Sc$_{2}$OS (space group No. 166) by DFT-PBEsol (remark: doubtful) -> e-ph resistivity at room temperature (I ∥ ab) 56.44 μΩ cm, c-axis electron-phonon resistivity at room temperature 129.6 μΩ cm, e-ph coupling constant 0.176, electron mean free path λ (300 K) 9.329 nm